formula, case, theory, remark, net Pt growth per cycle (100 °C) [atoms/nm²], net Pt growth per cycle (200 °C) [atoms/nm²], net Pt growth per cycle (300 °C) [atoms/nm²], net Pt growth per cycle (400 °C) [atoms/nm²]
thermal atomic layer deposition of Pt on Pt(111) using (MeCp)PtMe3 followed by CH3CH2OH, "doses: 10 Pa for 2 s then 100 Pa for 10 s, with 5 s purges", a mean-field microkinetic model on RPBE//rev-vdW-DF2 (worse than guessing on published processes), "this model missed its lab check; the model has no sink for the precursor's carbon, so any that stays limits growth; no growth of Pt; that may be false, as this functional puts deposition too far uphill", 0.00, 0.00, 0.00, 0.00